First-principles data

Calculations on the NbSi₂(101̄2) slab with one Mo atom substituted at the Nb site 1.2 Å below its Si-terminated surface with rev-vdW-DF2 yield a distance from Mo to the nearest Nb of 3.10 Å.